{"formula": "Na2Cu2B12O21", "sg": "C2/c", "xc": "hybrid DFT (HSE06)", "max. abs. magnetic moment per Cu atom (within atomic spheres) [μ_B]": 0.78}